LDA run on PNbO4 in C2/c finished: directional harmonic mean hole mass ⟨1/m_h*⟩⁻¹ = 2.536 m_e
LDA run on Ta2O5 in P-1 (remark: doubtful) finished: directional harmonic mean hole mass ⟨1/m_h*⟩⁻¹ = 3.235 m_e
PBEsol run on Ba2TiOS3 in Immm finished: directional harmonic mean hole mass ⟨1/m_h*⟩⁻¹ = 0.583 m_e, polycrystalline shear modulus in the Voigt-Reuss-Hill approximation = 36.01 GPa, isotropic Young's modulus in the Voigt–Reuss–Hill (VRH) scheme = 93.08 GPa, Hill-averaged Poisson ratio = 0.292, polycrystalline P-wave velocity = 5.093 km/s
PBEsol run on monoclinic BaCaGeS4 in #11 finished: directional harmonic mean hole mass ⟨1/m_h*⟩⁻¹ = 0.635 m_e
vdW-DF-cx run on brannerite-type ZnV2O6 in #12, +2% [001] uniaxial strain, lateral dimensions fixed finished: directional harmonic mean hole mass ⟨1/m_h*⟩⁻¹ = 1.266 m_e
TM run on trigonal BaMgAg2As2O8 in #147 (remark: doubtful) finished: directional harmonic mean hole mass ⟨1/m_h*⟩⁻¹ = 1.867 m_e
LDA run on La2ScInO6 in P21/c (remark: doubtful) finished: directional harmonic mean hole mass ⟨1/m_h*⟩⁻¹ = 1.333 m_e
HSE06 run on tetragonal Ba2ZrTiN4 in #99 (remark: doubtful) finished: directional harmonic mean hole mass ⟨1/m_h*⟩⁻¹ = 0.561 m_e